Computed values

HSE06 gives a missing Si atom close to the HfSiO4/Si(001) heterointerface (in Si, 8.6 Å from interface 1 (upper Si(001) face in contact with HfSiO4), site coordinated by 4 Si) (remark: one site in one model; the defect moves or rebonds away from this site; not converged with the cell's size; this method missed its lab check) a (0/-1) charge transition level above the Si VBM of 0.65 eV, an E_C − E_t (0/-1, Si) of 0.48 eV, an E_t − E_v (0/-1), a-HfSiO4 of 3.49 eV, an E_c − E(0/-1), amorphous HfSiO4 of 2.41 eV, a (-1/-2) charge transition level above the Si VBM of 1.02 eV and an E_C − E_t (-1/-2, Si) of 0.11 eV. r²SCAN gives an O vacancy with added 2 H near the interface of SiO2 on Si(001) (model 2) (1.4 Å into the amorphous SiO2 from interface 1) (remark: one site in one model; a metastable level in HSE06; the passivant doesn't stay bonded at the defect; the same calculation in HSE06 missed its lab check) a (+2/+1) charge transition level above the Si VBM of 0.27 eV.